{"formula": "c-BN", "case": "O–C defect pair (O_N–C_B), charge 0, C3v symmetry", "xc": "RPBE at r2SCAN's lattice", "⟨d(C–N)⟩ (defect C, 3 neighbors, 96-site cell, 1 k-point) [angstrom]": 1.466, "⟨d(O–B)⟩ (defect O, 3 neighbors, 96-site cell, 1 k-point) [angstrom]": 1.530}